Crystal & Case & Functional & Remark & Electronic adsorption energy ΔE$_{ads}$, exothermic negative [eV] \\
\hline
SiMe2(NMe2)2 adsorbed on α-cristobalite SiO2(101) with 4.9 Si-CH3 per nm² & molecularly adsorbed at 0.61 per nm² & ωB97M-V//r²SCAN+rVV10 & not checked against measurements & -0.58 \\